With r2SCAN+rVV10, we obtain for zinc blende ZnO doped with 4.17% Cd on the cation sites (stress-free, one quasi-random Zn46Cd2O48 cell) an effective coordination number of Zn of 4.0, a mean Zn bond length of 1.967 Å, an effective coordination number of Cd of 4.0, a mean Cd bond length of 2.163 Å, an effective coordination number of O of 4.0 and a mean O bond length of 1.971 Å.